DFT results

compound; space group; theory; spin moment of Pt [μB]
Pt; Fm-3m; AM05; 0.00